Simulation summary

the gas-phase dissociation InMe(SiMe3)⁺ → InMe⁺ + SiMe3
functional: ωB97M-V//ωB97X-D3(BJ)
remark: not checked against measurements
reaction energy for dissociation at 0 K: 3.19 eV

non-crystalline In–Ga–Zn oxide with [In]:[Ga]:[Zn] = 1:1:4, O atom (bonded to 2 In and 1 Zn at 1.95 to 2.10 Å), quenched structure 2, no defects
functional: r2SCAN meta-GGA
remark: such values missed their lab check; a learned potential made the glass
NQCC C_Q for ¹⁷O: 4.01 MHz
quadrupole asymmetry parameter η: 0.33

an adatom of Ti on the Se face on free-standing monolayer MoSSe (Janus 2H)
functional: HSE06 hybrid DFT
remark: the same atoms are lower as another defect; not checked against measurements
E_form of the neutral defect relative to bulk hcp Ti: 2.90 eV

fluorinated ZnO(10-10) in the wurtzite structure, 11.9×10¹⁴ F/cm², ligand transfer F* + BCl3 → Cl* + BFCl2, which hands Cl to a top Zn atom (originally bonded to 4 F and 1 O), periodic surface cell, 1.34 nm² in area
functional: r2SCAN+rVV10
remark: this method missed its lab check on barriers; a higher saddle may lie on the way; no saddle was found; the surface is metastable, as it has a lower form
activation energy from the initial state: 0.00 eV
overall energy barrier, desorption included (largest energy rise from any state to any later state): 0.43 eV

CCHCHCHCHC* → CCHCHCHCC* + H* on Ir(111) precovered with 5.8 O/nm², slab area 1.03 × 10⁻¹⁴ cm² per cell
functional: rev-vdW-DF2
remark: this method missed its lab check on clean surfaces' barriers; the barrier may be too high, as the path starts above the reactants' lowest state
transition-state energy relative to the adsorbed reactant: 1.75 eV
E_a of the reverse step, with the products adsorbed apart as the reference: 1.35 eV
difference in gas-referenced transition-state energy between the covered and clean surfaces (covered − clean): 1.31 eV

clean (110) facet of W, reaction [CH2O]* + HfCp(NMe2)3 → NMe2* + [CH2O]Hf(C5H5)(NMe2)2* (HfCp(NMe2)3 = (cyclopentadienyl)tris(dimethylamido)hafnium) at a full inhibitor layer of trimethoxy(propyl)silane (bound by Si(nPr)(OMe)3 → SiC5H13O2* + CH2O* + ½ H2; 2.0 per nm²), 1.48 nm² of surface per supercell
functional: r2SCAN+rVV10
remark: not checked against measurements; from a constrained structure, not a true saddle
transition-state energy relative to the separated reactants: 2.10 eV
energy barrier with respect to the adsorbed state: 3.02 eV

GaN (P63mc) with Cd on 2.08% of the Ga sites (9.2×10²⁰ cm⁻³), periodic array of neutral dopants, at the undoped r2SCAN lattice, no spin-orbit coupling
functional: TASK on r2SCAN geometries
remark: not checked against measurements
ΔE_VBM (doped − undoped, lowest sublevel, minority spin): -0.272 eV
spectral weight of the lowest-lying minority-spin level derived from the valence-band edge: 23 %
energy of the second-lowest minority-spin VBM-derived level relative to the undoped VBM: 0.165 eV
spectral weight of the second-lowest VBM-derived level (minority spin): 74 %

elementary step Ta(NH3)F3* → Ta(NH2)(HF)F2* on the N termination of ε-TaN(10-11)
functional: RPBE//rev-vdW-DF2
remark: this method puts whole depositions too far uphill
reaction energy relative to isolated adsorbed species, without coadsorbate interactions: 1.34 eV

orthorhombic Hf0.5Zr0.5O2 between TiN(111) electrodes with 5.6 more O per nm², added B atom (bonded to 1 O at 1.49 Å, 3 Ti at 2.18 to 2.31 Å and 1 Hf at 2.36 Å; 1.6 Å into the orthorhombic Hf0.5Zr0.5O2 from the electrode's outer plane that the polarization points towards) at interstitial B (1.6 Å into the orthorhombic Hf0.5Zr0.5O2 from the electrode's outer plane that the polarization points towards) in a stack
functional: r2SCAN ΔSCF
remark: atoms' shifts narrowly missed their lab check; one small model of the interface; the oxide has a head-to-head domain wall; includes a wider rearrangement of the stack; atoms move off their sites; the oxide's binding energies are probably too high
B 1s XPS peak position in binding energy (E_F = 0, calibrated to one measured peak): 188.12 eV

amorphous In-Zn-O with In:Zn = 1:2, In atom (bonded to 6 O; 3.83 Å from the defect) at an O vacancy holding one H (charge -1; as H on metal; the missing O was bonded to 1 In and 2 Zn; nearest metals Zn at 1.8 Å, Zn at 2.0 Å, In at 2.2 Å, In at 3.2 Å and Zn at 3.3 Å)
functional: LAK on r2SCAN geometries
remark: such values missed their lab check, which had only other elements; a learned potential made the glass; it may ionize in a larger cell; metals trap two of the electrons, and in HSE06 such forms are almost never as stable as charge +1
¹¹⁵In nuclear quadrupole coupling constant (C_Q): 126 MHz

4H-carborundum in P63mc, no. 186, Si-site Be (BeSi), site 2b, first coordination shell 4 × C, average site–C distance 1.89 Å
functional: HSE06 hybrid DFT
remark: may be too deep; a lower state may be missing
ZPL position for electron capture by a center of charge -1: 2.01 eV
relaxation energy for electron capture in charge state -1: 0.67 eV
average phonon energy for electron capture in charge state -1: 71 meV
lower limit of the Huang-Rhys parameter for electron capture at q = -1: 9.4
classical energy barrier to non-radiative electron capture by the defect in charge state -1: 0.67 eV
E_em (radiative e⁻ capture, initial charge -1): 1.34 eV

the gas-phase ion-pair formation e⁻ + APTES → CH3CH2OSi(CH2CH2)(OCH2CH3)2⁻ (rearranged) + CH2NH2⁺ + e⁻, parent molecule: (3-aminopropyl)triethoxysilane
functional: B2GP-PLYP-D3(BJ)//ωB97X-D3(BJ)
remark: not checked against measurements
0 K thermochemical threshold energy: 9.06 eV